Simulation summary

Q: What does rev-vdW-DF2 give for the reaction RuH(PF3)4* → Ru(PF3)4* + H* on Al/Ru-terminated RuAl(110) (remark: the barrier may be too low, as DFT didn't follow the whole path)?
A: The TS Ru···H distance (bond cleavage) is 2.43 angstrom, the magnitude of the imaginary vibrational wavenumber at the saddle point, slab kept rigid is 284 cm⁻¹, the Bader charge on the adsorbate in the transition state (net) is -1.25 e and the change in forward activation energy on including zero-point energy is -0.02 eV.